Crystal & System & Functional & Remark & Activation enthalpy of diffusion in the [1̄01] direction, including any defect formation enthalpy [eV] & Activation enthalpy of diffusion in the [12̄1] direction, including any defect formation enthalpy [eV] & Minimum activation energy over directions, referenced to bulk diffusion [eV] & Lowest grain-boundary diffusion activation energy relative to bulk, including the segregation energy [eV] \\
\hline
Sn hopping along the Cu/TiN coincidence interface (Cu(111) ∥ TiN(111), Ti-terminated) & 4:3 supercell match, relative rotation 30°, with the strain (-2.4% and -2.4%) applied to TiN & PBEsol & the same calculation in r2SCAN missed its lab check; an idealized interface & 1.59 & 1.59 & -0.18 & -0.56 \\